compound; symmetry; theory; Allen-Dynes logarithmic average frequency ωln calculated with the r2SCAN functional [meV]; clean-limit London penetration depth (r2SCAN) [nm]; coherence length ξ of the defect-free superconductor calculated with the r2SCAN functional [nm]; relative width of the superconducting gap distribution on the Fermi surface (r2SCAN functional) [%]; r2SCAN product λ⟨ω²⟩ of EPC constant and mean square phonon frequency [meV²]
MgTa3C4; Pm-3m; r2SCAN; 26.4; 51; 93; 85; 1359
HfZrCu; Ima2; r2SCAN; 8.5; 88; 12; 31; 190